Computed values

CuOSSr (No. 6), -1% uniaxial strain along [100]; RPBE; calculated band gap 0.00 eV